| crystal | space group | functional | result |
|---|---|---|---|
| barium niobium oxide Ba₅Nb₅O₁₄ | P2/m, No. 10 | r²SCAN+DMFT at 600 K, paramagnetic | DMFT quasiparticle mass enhancement m*/mb 1.26; Sommerfeld coefficient γ per formula unit from DMFT 24.7 mJ/(mol K²); maximum DMFT instantaneous local moment √⟨m_z²⟩ 1.58 μ_B; largest long-lived local moment along one axis in paramagnetic DMFT 0.26 μ_B; calculated paramagnetic-phase band gap from dynamical mean-field theory 0.0 eV |
| hafnium titanium nitride Hf₅TiN₅ | C2/m, No. 12 | r²SCAN+DMFT at 600 K, paramagnetic | DMFT quasiparticle mass enhancement m*/mb 1.08; Sommerfeld coefficient γ per formula unit from DMFT 9.0 mJ/(mol K²); DMFT instantaneous local magnetic moment 1.42 μ_B; long-lived local magnetic moment (DMFT) 0.12 μ_B; calculated paramagnetic-phase band gap from dynamical mean-field theory 0.0 eV |
| Ti4GeN3 | P63/mmc | r²SCAN+DMFT at 600 K, paramagnetic | DMFT quasiparticle mass enhancement m*/mb 1.16; Sommerfeld coefficient γ per formula unit from DMFT 10.1 mJ/(mol K²); DMFT instantaneous local magnetic moment 1.52 μ_B; long-lived local magnetic moment (DMFT) 0.12 μ_B; calculated paramagnetic-phase band gap from dynamical mean-field theory 0.0 eV |